Calculated properties

## initially bare rutile TiO2(110), after adsorbing 7.8 HCl per nm², removal of one surface atom as TiCl4(g), 1.15 nm² cell
r2SCAN+rVV10 results
remark: not checked against measurements; a rebuilt layer, which a real surface needn't reach; an upper bound; sensitive to the slab's thickness
energy cost of removal at the easiest site found, with any ligands abstracted from the surface: 1.53 eV

## rock-salt ZrN (Fm-3m), S migration by the vacancy mechanism, path: the lowest for long-range travel, on N's site, paired with a vacancy of N
PBEsol results
remark: not checked against measurements
diffusion barrier: 3.92 eV

## the gas-phase dissociation Si(NCO)3⁻ → Si(NCO)2 + NCO⁻
ωB97M-V//ωB97X-D3(BJ) results
remark: not checked against measurements
dissociation energy (T = 0 K): 2.55 eV

## V3CAs (Cmcm), r2SCAN structure, axes a < c < b
PBEsol + Boltzmann transport with a constant relaxation time results
remark: the same calculation in r2SCAN missed its lab check on Hall coefficients for a constant mean free path
ordinary Hall coefficient R0 at 295 K in a weak field parallel to a (negative for electron-like carriers): -2.20 ×10⁻¹⁰ m³/C
ordinary low-field Hall coefficient RH for B ∥ b at 295 K (negative for electrons): -0.587 ×10⁻¹⁰ m³/C
weak-field ordinary Hall constant at 295 K for a c-axis field (positive if hole-like): -3.67 ×10⁻¹⁰ m³/C
directional mean of the ordinary Hall coefficient for ωcτ ≪ 1 at 295 K (RH < 0 for electrons): -2.15 ×10⁻¹⁰ m³/C

## ScAl₃ (Pm-3m), La solute, rich limits set by the pure elements or spontaneous vacancies, ignoring other compounds
RPBE on r2SCAN geometries results
remark: the same calculation in r2SCAN missed its lab check
activation energy for Al-vacancy-mediated diffusion at equilibrium under Al-rich conditions, referenced to the most stable site: 5.44 eV
equilibrium Ea for Al-vacancy-assisted diffusion from the ground-state site, Sc-rich: 2.52 eV

## gas-phase reaction Ta(NtBu)(OtBu)3 → Ta(NtBu)(OtBu)2 + OtBu
r2SCAN-D4//PBE0-D3(BJ) results
remark: not checked against measurements
bond dissociation enthalpy, ΔH_298: 470.6 kJ/mol

## wurtzite AlN co-doped with Ca (33.3% of cation sites) and Ta (16.7% of cation sites), stress-free, one quasi-random Al24Ca16Ta8N48 cell
r2SCAN+rVV10 results
remark: this method missed its lab check; functionals disagree widely
squared thickness-mode coupling factor k_t²: 21.7 %

## gaseous [ZnEt2]2
PBE0-D3(BJ) results
R(Zn-C), central atom-ligand: 1.946 Å
intrinsic atomic orbital partial charge on the central zinc: 1.14 e
QTAIM charge on the central Zn: 0.78 e
separation of the two central atoms: 3.017 Å

## GaAl7N8 (Cm), Ru on Ga's site, an ordered alloy
DD-RSH-CAM results
nearest-neighbour Ru–N distance, charge state +3: 1.84 Å
off-center displacement of Ru (charge state +3): 0.05 Å
nearest-neighbour Ru–N distance, charge state +2: 1.86 Å
off-center displacement of Ru (charge state +2): 0.11 Å
nearest-neighbour Ru–N distance, charge state +1: 1.93 Å
off-center displacement of Ru (charge state +1): 0.11 Å

## ZrOsGe (P-62m), r2SCAN structure
LAK results
⟨vF⟩: 5.35 ×10⁵ m/s

## SOCl₂ on a suspended single layer of MoS₂, coverage 0.72 per nm², intact
r2SCAN+rVV10 results
total Bader charge summed over the adsorbate atoms, net of nuclear charge: -0.03 e
adsorption-induced vacuum level shift: 0.34 eV

## amorphous HfO₂ with 6.7 OH/nm², reaction C6H15OSi* + H* → C6H16OSi at a full inhibitor layer of butyl(dimethylamino)dimethylsilane (bound by SiMe2(nBu)(NMe2) + H* → SiC6H15* + C2H7N; 2.5 per nm²), 1.19 nm² cell
rev-vdW-DF2//r2SCAN+rVV10 results
remark: r2SCAN+rVV10 missed its lab check on layers' densities and losses; one patch of a glass that a learned potential made
energy of reaction to the adsorbed products: 0.20 eV